With HISS, we obtain for Mg on In's site in bixbyite In2O3 [Ia-3] (on the In site with 6 O neighbours at a mean 2.19 Å, net spin 1 μB at charge 0 and 0 μB at charge -1, in a metastable form at charge -1) (remark: the same atoms are lower as another defect) a mass-weighted displacement ΔQ between the charge states (0/-1) of 3.23 amu^½ Å and a largest displacement of an atom between the charge states (0/-1) of 0.31 Å.
Calculations on Ni on Sn's site in rutile SnO2 [P42/mnm] (net spin 1 μB at charge +1 and 0 μB at charge 0) with DD-r2SCAN yield a mass-weighted displacement ΔQ between the charge states (+1/0) of 2.89 amu^½ Å and a largest displacement of an atom between the charge states (+1/0) of 0.15 Å.
Calculations on substitutional F on the O site (F_O) in cubic O₃Y₂ (μ_tot(q = 0) = 1 μB, μ_tot(q = -1) = 0 μB, q = -1 in a metastable atomic configuration) with HISS yield a mass-weighted displacement ΔQ between the charge states (0/-1) of 2.15 amu^½ Å and a largest displacement of an atom between the charge states (0/-1) of 0.13 Å.
With DFT-HSE06, we obtain for substitutional P on the N site adjacent to a F interstitial defect (P_N–Fᵢ) in wurtzite GaN (M_tot = 0 μ_B at q = +1, M_tot = 1 μ_B at q = 0) (remark: one charge is never the lowest (negative U)) a mass-weighted displacement ΔQ between the charge states (+1/0) of 6.05 amu^½ Å and a largest displacement of an atom between the charge states (+1/0) of 0.82 Å.
Calculations on substitutional F on the O site adjacent to a Ga vacancy (F_O–V_Ga) in monoclinic Ga₂O₃ (mean bond lengths 1.84 Å to the 4 O neighbours of the Ga site and 1.91 Å to the 3 Ga neighbours of the O site, net magnetization 1 μB at charge -1 and 0 μB at charge -2, metastable configuration of charge -1) with HISS yield a mass-weighted displacement ΔQ between the charge states (-1/-2) of 2.63 amu^½ Å and a largest displacement of an atom between the charge states (-1/-2) of 0.15 Å.
With DFT-r2SCAN, we obtain for substitutional C on the Si site adjacent to substitutional Ge on the Si site (C_Si–Ge_Si) in α-quartz O₂Si (M_tot = 0 μ_B at q = 0, M_tot = 1 μ_B at q = -1) (remark: one charge is never the lowest (negative U)) a mass-weighted displacement ΔQ between the charge states (0/-1) of 5.53 amu^½ Å and a largest displacement of an atom between the charge states (0/-1) of 0.68 Å.
With DFT-HSE06, we obtain for an Al vacancy near the SiO₂/polar-Al₀.₂₅Ga₀.₇₅N interfaces (at 3.1 Å into Al₀.₂₅Ga₀.₇₅N off interface 1, the Al₀.₂₅Ga₀.₇₅N (0001) metal-polar face bordering SiO₂, with bonds to 4 N) (remark: one site in one model; the defect moves or rebonds away from this site; not converged with the cell's size; this method missed its lab check; includes rebonding) a mass-weighted displacement ΔQ between the charge states (+3/0) of 12.6 amu^½ Å.
Calculations on a vacancy of O next to a vacancy of Zr in HfZrO4 [Pc] (on the O site with 1 Hf + 2 Zr neighbours at a mean 2.11 Å, net spin 0 μB at charge 0 and 1 μB at charge -1) with DD-r2SCAN (remark: one charge is never the lowest (negative U)) yield a mass-weighted displacement ΔQ between the charge states (0/-1) of 3.83 amu^½ Å and a largest displacement of an atom between the charge states (0/-1) of 0.55 Å.